First-principles data

O2 Pb1 Zr2 (#139) / HSE06 / heat of formation -2.16 eV atom⁻¹